crystal, space group, functional, result
foordite (SnNb2O6), -, r²SCAN, density 5.67 g/cm^3; energy relative to the most stable decomposition products -29 meV per atom; atomisation energy per atom 6.27 eV/atom
CaY3CO3, Pm-3m, r²SCAN, minimum plasma frequency over polarization directions 4.02 eV; ratio of the second-largest to the largest principal plasma energy 1; integrated solar absorptance A_sol of an optically flat surface 59 %; daylight transmittance at a film thickness of 200 nm 1 %; plasmonic FOM (−Re ε/Im ε) at 555 nm 0.00; reflectance at 555 nm 20 %